rev-vdW-DF2 predicts that HCOOH on CO-precovered Ru(0001) (9.8 CO/nm²) (1.02 nm² cell) has a net charge of the adsorbed species by Bader analysis of 0.08 e, a change in work function due to adsorption of -0.48 eV and a highest adsorbate normal-mode frequency (harmonic approximation) of 3297 1/cm. rev-vdW-DF2 gives MoO2(CH3C(O)CHC(CH2)O)(acac) adsorbed on Mo(321) (acac: acetylacetonate) a net charge of the adsorbed species by Bader analysis of -4.19 e, a change in work function due to adsorption of one adsorbate per 1.67 nm² of -0.26 eV and a highest adsorbate normal-mode frequency (harmonic approximation) of 3072 1/cm. rev-vdW-DF2 predicts that Ir(cyclo[CH2CHCHCHCHCH]) adsorbed on Ir(211) has a net charge of the adsorbed species by Bader analysis of -0.02 e, a change in work function due to adsorption of one adsorbate per 1.09 nm² of -1.00 eV and a highest adsorbate normal-mode frequency (harmonic approximation) of 3052 1/cm. r2SCAN+rVV10 gives MgCp2 adsorbed on Si(100)-(2×1), with one H on each dimer atom (coverage 0.85 per nm², intact) a net charge of the adsorbed species by Bader partitioning of 0.00 e and an E_vac(after adsorption) − E_vac(before adsorption) of -0.14 eV. r2SCAN+rVV10 gives C2H2 adsorbed on α-cristobalite SiO2(101) with 2.4 –OSi(CH3)3 and 2.4 –OH per nm² (coverage 0.61 per nm², intact) (remark: one of several forms of this termination; at best metastable, as a reacted form is lower in r2SCAN+rVV10; some Bader basins are ill defined) a net charge of the adsorbed species by Bader partitioning of 0.03 e.